Computed values

Formula & Symmetry & Case & Method & Remark & Ionization potential [eV] \\
\hline
Bi2Se2Te & R3m & sheet, 2 layers & HSE06+D3 & doubtful & 5.27 \\